According to r2SCAN+rVV10, one H2 molecule on free-standing monolayer h-BN with a single N vacancy (the relaxed defect's two sides differ, and one is called the upper, dissociated and chemisorbed) (remark: one such state, which may not be the lowest) has a height of its centre of mass above the sheet's mid-plane of 0.00 Å, an in-plane distance from the molecule's centre of mass to the defect centre of 0.38 Å, a Bader charge of the molecule's atoms together of -1.27 e, a minimum distance between H of the molecule and B of the sheet of 1.20 Å, a H-H distance between the molecule's formerly bonded atoms of 2.983 Å and a maximum atomic displacement in the sheet of 0.58 Å.